ZnO (space group P63mc) doped with 1.2×10²¹ cm⁻³ Ti (2.78% of the Zn sublattice), periodic charge-neutral doping, pristine r2SCAN lattice constants, SOC not included
functional: DFT-r2SCAN
remark: not checked against measurements
height of the Fermi level above the conduction band bottom for rigid-band doping of the pure crystal to the same free-electron density: 1.677 eV
rigid-band density of states at the Fermi level of the undoped host at the same electron concentration: 3.1e+21 per eV per cm³

Hacac* on Ru(10-15), Hacac: acetylacetone (enol)
functional: detailed balance with unit sticking on r2SCAN+rVV10//rev-vdW-DF2
remark: the same calculation in rev-vdW-DF2 missed its lab check on binding energies
log₁₀ of the desorption rate coefficient in s⁻¹ at 200 °C: -11.3
log₁₀ of the desorption rate coefficient in s⁻¹ at 300 °C: -6.1
log₁₀ of the desorption rate coefficient in s⁻¹ at 400 °C: -2.5

H2S adsorbed on bare ZrN(100), coverage 0.73 per nm², intact
functional: r2SCAN+rVV10 in VASP
remark: this method missed its lab check; the program warned about an electronic state; at best metastable, as a reacted form is lower in r2SCAN+rVV10
energy of adsorption, negative when adsorption is favorable: -0.67 eV

amorphous In-Zn-O with In:Zn = 1:3, Zn atom (bonded to 4 O at 1.94 to 2.05 Å), quenched structure 4, no defects
functional: DFT-r2SCAN
remark: such values missed their lab check; a learned potential made the glass
nuclear quadrupole coupling constant C_Q of ⁶⁷Zn: 21.7 MHz
electric field gradient asymmetry parameter: 0.77